Compound, Space group, System, Functional, Remark, Result
Rb2Co2NiS4, Fmmm, "(110) surface, 4.9 Å film", r²SCAN+rVV10, -, net magnetic moment μ 0.44 μB/atom
YPdGa2, "Cmcm, #63", "(010) surface, 5.0 Å film", vdW-DF2, doubtful: it includes the strain energy of another functional's geometry, surface formation energy 0.91 J/m²
In2Ga2SSe3, Pm, "sheet, 1 layer", HSEsol, doubtful, CBM depth below vacuum 4.15 eV
LuWO4, "P2/c, #13", "(010) surface, 5.5 Å film", DFT-PBEsol, -, DOS within ~0.2 eV of EF 0.861 states/eV per atom
Ba5SnGe2, "Fmmm, #69", "Rb atom occupying a Ba lattice site (14-fold site), 1 in 20", optB88-vdW, -, ΔE_sub 0.71 eV
BaCaPt, P4/nmm, -, hybrid DFT (HSE06), doubtful: it includes the strain energy of another functional's geometry, heat of formation -0.69 eV per atom
Hf3Pt2PdZnIn2, Amm2, "(010) surface, 19.3 Å film", DFT (r2SCAN), -, work function 4.32 eV
CaRh2Al2, P4/mbm, "(100) surface, 7.4 Å film", DFT (r2SCAN), -, surface formation energy 1.87 J/m²